DFT results

DFT (LDA) gives Rb4HgP2 (R-3m) (remark: doubtful: it includes the strain energy of another functional's geometry) an E_form of -0.39 eV/atom.
PBE0@PBE predicts that HfZr2SiO8 (Pm) has a calculated minimum vertical band gap of 5.520 eV.
DFT (LDA) gives Ti₃VSi₈ (No. 38) (under biaxial strain of -2.4% in the (001) plane, other dimensions fixed) a D(E) averaged from about 0.4 eV below to about 0.4 eV above EF of 0.343 states/eV per atom, an E_strain of 22.82 meV/atom and a mean in-plane normal stress in the tension-positive convention of -12.03 GPa.
MACE-MPA-0 (machine-learned potential) gives CoPt₇Ni₆ (No. 12) (+1.5% uniaxial strain parallel to [001]) an E_strain of 1.843 meV/atom and a stress along the uniaxial loading direction (positive for tension) of 2.944 GPa.
DFT (LDA) gives ZrSiSe₄ (No. 65) an E_form of -0.66 eV/atom.
MACE-MPA-0+D3(BJ) (machine-learned potential) gives AlBN2 (Amm2) a cell volume per atom of 10.5 A^3/atom.
PW91 predicts that GaAlSb2 (F-43m) (remark: doubtful: it includes the strain energy of another functional's geometry) has an E_form of -0.19 eV/atom.
WC gives Cu2Mn2PAs (P4mm) a D(E) averaged from about 0.2 eV below to about 0.2 eV above EF of 0.337 states/eV per atom and a highest spin moment of any atom of 2.707 Bohr magnetons.